Calculated properties

Formula  Symmetry  Case  Method  μe in the photovoltaic cell [cm2/V·s]  Hole mobility in the cell [cm2/V·s]
kesterite Cu2ZnGeS4  I-4  -  AMSET (on r2SCAN's bands)  569.2  61.8
SrSiN2  P21/c  -  AMSET (on r2SCAN's bands)  40.3  9.5
AuInSe2  I-42m  -  AMSET (on r2SCAN's bands)  40.2  5.6
Zn5SeS4  P3m1  light: 450, lifetime: 1, gap: G0W0, bands: semilocal  AMSET (on r2SCAN's bands)  307.6  48.8